First-principles data

Crystal	Space group	System	expt.	Functional	Remark	Result
Mn4Pd3Pt	P4/mmm	-	-	DFT-PBEsol	not the ground state	minimum optical phonon frequency ω_min at the Γ point (imaginary modes negative) 66.97 cm⁻¹
WRu3Si2	P4/mmm	-	-	DFT-r2SCAN	-	enthalpy of formation -0.47 eV/atom
TiCu3	P4/mmm	-	-	BEEF-vdW	without LO-TO splitting	maximum zone-center phonon frequency (no LO-TO splitting) 247 cm⁻¹
Fr2Na6Te3Se	Fmm2	-	-	DFT-r2SCAN	-	ρ 3.775 g/cm3; average distance from each atom to its closest neighbor 3.116 Å; cell parameter a 10.97 Å; b-axis lattice constant 11.24 Å; unit cell dimension c 14.93 Å; mean distance between the sodium site and the 10 closest atoms 3.589 Å
RbBaCO3F	P-6m2	-	-	DFT-PBEsol	-	me* 0.57 m0
Cs2TeBr4I2	I4/mmm	-	-	DFT-PBEsol	-	me* 0.32 m0
HfPt2In	P4/mmm	-	-	DFT-PBEsol	-	enthalpy of formation -0.79 eV/atom
spinel zinc gallium oxide	Fd-3m	at 3 GPa	-	revPBE0	-	calculated lowest direct bandgap 5.437 eV
InSe	Pnnm	-	InSe (phase not stated): band gap 1.26 eV (direct)	GW (G₀W₀@r2SCAN)	-	calculated bandgap energy 1.65 eV
TiAuAl	P-6m2	-	-	DFT-r2SCAN	-	volume per atom 16.5 Å3/atom
CaNi2B2	C2/c	-	-	DFT-PBEsol	-	average DOS within approximately ±0.2 eV of the Fermi level 0.260 states/eV per atom; isotropic shear modulus μ (Hill approximation) 69.98 GPa; Hill-averaged Young's modulus 180.7 GPa; isotropic Poisson ratio (VRH) 0.291; longitudinal acoustic velocity (polycrystalline average) 6.902 km s⁻¹; transverse elastic wave velocity in the polycrystal 3.745 km s⁻¹
W3VC2N2	R-3m	-	-	SCAN	doubtful: it includes the strain energy of another functional's geometry	enthalpy of formation -0.01 eV/atom
MgFe2O3	C2/m	at 1.5 GPa	-	optB88-vdW	not the ground state	average DOS within approximately ±0.4 eV of the Fermi level 0.665 states/eV per atom; highest spin moment of any atom 3.396 μB
AsSeCl	C2/m	-	-	TASK	-	directionally averaged hole effective mass (harmonic mean) 0.731 m0
lithium metastannate	Cmmm	+2.4% uniaxial strain along [100], other dimensions held	-	rigid-ion Morse (force field)	-	strain-induced change in total energy 6.208 meV per atom; stress along the uniaxial loading direction (positive for tension) 7.516 GPa
KInO2	R-3m	-	-	DFT-PBEsol	-	static relative permittivity 10.6